{"formula": "LuAuF₆", "sg": "R-3", "xc": "WC", "remark": "doubtful: it relaxed to a cell whose proportions differ from the given one's by over 8%", "mean atomic volume [Å^3/atom]": 15.4}
{"formula": "LiTaIrAl", "sg": "F-43m", "xc": "PBEsol", "mean atomic volume [Å^3/atom]": 14.2}
{"formula": "Zr₄B₂SnGe", "sg": "P-6m2", "xc": "PBEsol", "mean atomic volume [Å^3/atom]": 18.1}
{"formula": "MnNi₇", "sg": "Fm-3m", "xc": "PBEsol", "remark": "without LO-TO splitting", "highest-frequency Γ mode without LO–TO splitting [cm^-1]": 313}
{"formula": "K₅H₄F", "sg": "R-3m", "xc": "r2SCAN+D3(BJ)", "remark": "without LO-TO splitting", "highest-frequency Γ mode without LO–TO splitting [cm^-1]": 830}
{"formula": "CaLa2Ru", "sg": "R-3m", "xc": "MS-PBEl", "mean atomic volume [Å^3/atom]": 36.5}
{"formula": "ZrTi2O6", "sg": "Cm", "xc": "PBEsol", "lowest zone-center optical phonon frequency (negative if imaginary) [cm^-1]": 102.9, "mean electronic dielectric constant ε_∞": 5.928, "isotropically averaged refractive index n(λ → ∞)": 2.435}
{"formula": "Si₂CN₄", "sg": "Aea2", "xc": "SCAN0", "calculated band gap [eV]": 6.88}